First-principles data

RPBE//rev-vdW-DF2 gives *HCOOH → *HCOO + *H on Mo(110) predosed with fluorine to 10.7 atoms nm⁻² (slab area 1.12 × 10⁻¹⁴ cm² per cell) (remark: the layer has a lower arrangement that the search missed; the barrier may be too high, as the path starts above the reactants' lowest state; any barrier to entering the layer is left out) a transition-state energy relative to the gas-phase reactant of 0.33 eV.
rev-vdW-DF2 gives the reaction Ru(PhEt)(chd)* → Ru(cyclo[C(CHCH3)CHCHCHCHCH])(chd)* + H* on Ru(0001) precovered with 1.3 PhEt per nm² (1.59 nm² cell, PhEt: ethylbenzene, chd: 1,3-cyclohexadiene) (remark: this method missed its lab check on clean surfaces' barriers; any barrier to entering the layer is left out) a transition-state energy relative to the gas-phase reactant of -0.90 eV.